Calculated properties

NbPt12Zn3 (space group #123), Ag atom occupying a Pt lattice site (AgPt) (site 1 of 5), 1 in 24; N12 (remark: doubtful: it includes the strain energy of another functional's geometry); substitution energy: 1.3 eV
CaScZn4 (space group #216), Hg atom occupying a Zn lattice site (HgZn), 1 in 16; r2SCAN+D3(BJ)-ATM+SOC; substitution energy: -0.2 eV
Co2AsO4Cl (space group P21/m), Si substituting for As, 1 in 4; DFT (r2SCAN); substitution energy: -3.9 eV
I2S2Zr, Te atom occupying a S lattice site (TeS) (site 2 of 2) in a sheet, 1 in 12; DFT (PBEsol); substitution energy: 0.8 eV
Sr2Pd4InAs3 (space group C222), Co substituting for Pd (site 1 of 3), 1 in 12; DFT (PBEsol); substitution energy: 0.7 eV
Cd3HgS6Zn2 (space group #156), Al atom occupying a Cd lattice site (AlCd) (site 1 of 3), 1 in 12; r2SCAN+D4; substitution energy: 0.0 eV
AsGa2In2Sb3 (space group #6), Te atom occupying a Sb lattice site (TeSb) (site 3 of 3), 1 in 12; DFT (PBEsol); substitution energy: 0.0 eV
Mn4RuCo3 (space group Pmmm), Cu substituting for Co (site 1 of 2), 1 in 12; r2SCAN+rVV10; substitution energy: 0.2 eV